Formula, Case, Method, Remark, Result
SiH4 on bare TiO2 anatase (001), "coverage 0.78 per nm², reacted: split into SiH3 (on O) and H (on Ti), 1 Si-H bond opened", RPBE-D3//r2SCAN+rVV10, not checked against measurements; the real surface's reconstruction is left out; other products may be lower, reactive adsorption energy from the gas (negative if exothermic) -1.06 eV
porous organosilicate glass (SiCOH) with two methyl groups to three Si (modelled as Si27C18O45H54), "one N2 molecule, at one cell's bottleneck, centred 2.56 Å from the nearest atom of the undisturbed glass, closest contact N to H 2.81 Å", PBE0-D3(BJ) on r2SCAN+rVV10 geometries, "not checked against measurements; the glass is a bond-switching model; a lower path may be missing; the top is approximate, as no saddle converged", "barrier to permeation (highest point of the easiest path through the glass, relative to the free gas) -0.13 eV; barrier to diffusion (highest point of the easiest path through the glass, relative to the lowest site) 0.12 eV"
wurtzite aluminium nitride, "antisite Al on the N sublattice, charge -1, spin 1/2, about Cs symmetry, nucleus: N with 4 Al at 1.86 to 1.91 Å, 3.15 Å from the atom with the most spin, mean of 2 alike", HSE06 hybrid DFT, -, principal ¹⁴N hyperfine value (smallest in size) 18.3 MHz; principal ¹⁴N hyperfine value (middle in size) 18.3 MHz; principal ¹⁴N hyperfine value (largest in size) 28.6 MHz; core-polarization part of the isotropic ¹⁴N hyperfine coupling -3.12 MHz
3C-gallium monophosphide, "Ga self-interstitial, charge +2, spin 1/2, about Td symmetry, nucleus: Ga with 4 P at 2.34 to 2.45 Å, 4.86 Å from the atom with the most spin, mean of 4 alike", r2SCAN on HSE06 geometries, -, net spin on the atom (in its Voronoi cell) 0.054 electrons
rutile TiO2 with 1 Ti replaced by P and 1 O by N in a supercell of 8 formula units, "lowest-energy configuration in the search, zero-stress geometry, symmetry P1, a ≤ b along the parent rutile axes", GGA-PBEsol, the same calculation in PBEsol on the r2SCAN+rVV10 structure missed its lab check, optical permittivity along a 6.22; optical permittivity along b 6.68; optical permittivity along c 7.93
sinoite (disilicon dinitride oxide), "F atom occupying an O lattice site, lowest-energy structure taken separately for each charge", HSE06 hybrid DFT, not checked against measurements, transition level above the valence band top at a hydrostatic volume change of -1.5% (+1/-1) 3.862 eV; transition level above the valence band top at a hydrostatic volume change of +1.5% (+1/-1) 3.901 eV; transition level above the valence band top at -2% biaxial strain in the (001) plane (+1/-1) 3.840 eV; transition level above the valence band top at +2% biaxial strain in the (001) plane (+1/-1) 4.002 eV; transition level above the valence band top at -1% strain under uniaxial stress along [100] (+1/-1) 3.856 eV; transition level above the valence band top at +1% strain under uniaxial stress along [100] (+1/-1) 3.890 eV
reaction RuCp2* + O* → Ru(cyclo[CCHCHCHCH])(Cp)* + OH* on Ru(0001) precovered with 5.0 O per nm², cell cross-section 1.59 nm^2, harmonic transition-state theory on rev-vdW-DF2, "this method missed its lab check on clean surfaces' barriers; only an estimate, as no saddle converged; may be too fast, as any rise to the separated fragments isn't counted", "log10 of the forward rate constant in s⁻¹ (200 °C, per site at unit coverages) 4.9; log10 of the forward rate constant in s⁻¹ (300 °C, per site at unit coverages) 6.2; log10 of the forward rate constant in s⁻¹ (400 °C, per site at unit coverages) 7.2"
gas-phase reaction Ge(hfac)2 → Ge(hfac) + hfac, hfac: hexafluoroacetylacetonato, ωB97M-V//PBE0-D3(BJ), not checked against measurements, bond dissociation enthalpy at 298 K 320.0 kJ/mol; Gibbs energy of reaction at 298 K and 1 bar 259 kJ/mol; Gibbs energy of reaction at 500 K and 1 bar 214 kJ/mol; Gibbs energy of reaction at 700 K and 1 bar 169 kJ/mol